Q: What does rev-vdW-DF2 give for Ru(C2H5)Cp(CO) adsorbed on Ru(10-11) (remark: this method missed its lab check; a bond is so stretched that an adsorbate may be little more than its pieces)?
A: The formation energy taking Ru(s), CH$_{4}$(g), H$_{2}$O(g) and H$_{2}$(g) as the reference states is 5.82 eV.

Task: estimate the DFT-r2SCAN result for (O$_{2}$)_i in low-density a-InGaZnO$_{4}$ (ρ = 5.24 g cm⁻³) (E$_{F}$ = E$_{CBM}$, with respect to O$_{2}$(g), site bordering a void, geometry at charge 0: spin-triplet O$_{2}$, both O atoms without metal bonds) (remark: a learned potential made the glass; not checked against measurements, and a related check on crystals missed; without dispersion; one site in one model).
Answer: formation energy in charge state 0 -0.14 eV

Task: estimate the rev-vdW-DF2 result for H adatom on Mo(321) precovered with 10.8 H atoms per nm² (slab area 1.67 × 10⁻¹⁴ cm² per cell) (remark: this method missed its lab check on clean surfaces).
Answer: formation energy referenced to gas-phase H$_{2}$ -0.40 eV

Q: What does optB88-vdW//rev-vdW-DF2 give for one more CN adsorbate on an Ir(111) slab preloaded with 6.8 CN per nm² (slab area 1.03 × 10⁻¹⁴ cm² per cell) (remark: the same calculation in rev-vdW-DF2 missed its lab check on clean surfaces; the layer rearranges into a higher form than its reference, and a lower one may exist)?
A: The formation energy relative to CH$_{4}$(g), NH$_{3}$(g) and H$_{2}$(g) is 3.17 eV and the coverage-induced change in adsorption energy from the clean surface (positive if weaker) is 0.82 eV.